Computed values

Li2SnTeO6 [Pnn2]; DFT (r2SCAN); elastic modulus c44: 71.0 GPa; elastic modulus c55: 79.3 GPa; elastic modulus c66: 44.4 GPa
CuInAl4Se8 [C2]; DFT (r2SCAN); bandgap pressure coefficient α_P: 79.4 meV/GPa; theoretical change in band gap per unit volumetric strain: -3.34 eV; theoretical volume deformation potential of the minimum direct band gap: -3.34 eV; incompressibility K: 42.1 GPa